| Compound | Symmetry | Case | Functional | Remark | Result |
|---|---|---|---|---|---|
| C15b Ni5Zr | - | (100) slab, terminated by a half-occupied layer of Ni over 2 Ni | r²SCAN | - | workfunction 4.70 eV |
| Al6PtLa2Si4 | R-3m | (0001) slab, terminated by Al over Si | r²SCAN | - | change in distance of the outermost Al atoms from the slab midplane on relaxation -0.18 Å |
| UNa2F8 | I4/mmm | fluorine-site vacancy | DD-RSH-CAM | - | ε(1+/0) − E_v 4.45 eV; E_c − ε(1+/0) 4.25 eV |
| AlZnON | Pmc2_1 | magnesium replacing aluminum | HSE | further charges may be stable | ε(0/1-) − E_v 0.67 eV; E_c − ε(0/1-) 2.77 eV |